* Ru2Al3 [I4/mmm], Si migration by the vacancy mechanism, on Al's site, paired with a vacancy of Al, rich limits set by the pure elements or spontaneous vacancies, ignoring other compounds: RPBE on r2SCAN geometries (remark: the same calculation in r2SCAN missed its lab check; diffusion in real samples may be far faster) Q with thermal equilibrium vacancies (Ru-rich limit) 2.83 eV, Q with thermal equilibrium vacancies (Al-rich limit) 3.95 eV
* Ge_3≡Ge• + F near the GeO₂/Ge(001) interface, 0.8 Å deep in Ge, measured from interface 1: r²SCAN (remark: one site in one model; the site was built around H, so may be tight; a lower structure may be missing; not checked against measurements) energy released on trapping interstitial fluorine from 7.5 Å inside the germanium (positive if bound, Fermi energy at the germanium valence band top) 1.57 eV, energy required to move the bound F to an interstitial site 7.5 Å into the Ge when the Fermi level lies at mid-gap of Ge 1.30 eV, E_bind w.r.t. interstitial F lying 7.5 Å into the Ge (εF = E_CBM of Ge, positive if exothermic) 1.04 eV
* Ga-Zn-O in the amorphous phase (Ga:Zn at. ratio 2:1), O atom (neighbours Ga at 1.80 Å (which has 4 O), Ga at 1.81 Å (4 O), Zn at 2.01 Å (4 O)), pristine structure from quench run 3, 1 eV line broadening, absolute energy scale set by the measured peak of ZnO: r2SCAN with half a core hole (remark: not checked against measurements; a learned potential made the glass) maximum cross-section σ_max of the 1st of 3 O K-edge absorption peaks 0.92 Mb, X-ray absorption cross-section σ at the 2nd of 3 O K-edge peaks 1.25 Mb, O K-edge XANES intensity at the top of peak 3 of 3 (as a cross section) 0.54 Mb
* near-interface V_O, SiO₂ on the polar faces of Al₀.₂₅Ga₀.₇₅N, 5.9 Å into the amorphous SiO2 from interface 1, the metal face, (0001), of Al0.25Ga0.75N against SiO2, total charge 0, reaction: among the atoms of Si-Si + H2, a step that breaks H-H and forms Si-H and Si-H: r²SCAN (remark: one path at one site in one model; a more direct path may be much lower; may include a change elsewhere in the stack; not checked against measurements) activation energy for the reverse reaction, Ea,r 4.43 eV